DFT results

r²SCAN+rVV10 gives CHF$_3$ on the bare cobalt (0001) surface (coverage 1.19 per nm², intact) a net Bader charge on the adsorbate of -0.05 e, a work function change on adsorption of 0.08 eV and a magnitude of the adsorbate's Hirshfeld spin moment of 0.02 μB. binary-encounter-Bethe (BEB) theory on Hartree-Fock orbitals with an ωB97M-V threshold predicts that gaseous SiH3(OAc) (name: (acetato)silane) (remark: not checked against measurements) has a peak total electron-impact ionization cross section of 10.5 Å² and an electron energy at the peak of the ionization cross section of 84 eV. r²SCAN+rVV10 predicts that an N atom (bonded to N, and to Ir of the surface) of intact adsorbed N2O on Ir(111) surface with a 1/4 ML (2×2) oxygen overlayer in fcc hollow sites (coverage 0.98 per nm²) (remark: at best metastable, as a reacted form is lower) has a bond length N-N of 1.13 Å, a bond length N-Ir (to the surface) of 2.00 Å and a height above the adsorbate-free surface's top heavy atom of 0.8 Å. RPBE on rescaled rev-vdW-DF2 geometries predicts that N penetration into Ru(10$\bar{1}$0) (1.4 N atoms/nm², from its most stable site up to 2.15 Å deep to that 2.15 to 4.3 Å deep) has an overall barrier (without zero-point energy) of 2.10 eV.